DFT results

* bare W(110) slab, reaction RuCpEt(CO)2 → Ru(C5H5)Et(CO)* + CO* (RuCpEt(CO)2 = dicarbonyl(cyclopentadienyl)(ethyl)ruthenium), 1.13 nm² cell: r²SCAN+rVV10 (remark: an unconfirmed saddle) Bader charge of the reacting W atom at the transition state 0.37 e, Bader charge of the reacting Ru atom at the transition state 0.45 e, Bader charge of the reacting C atom at the transition state 0.25 e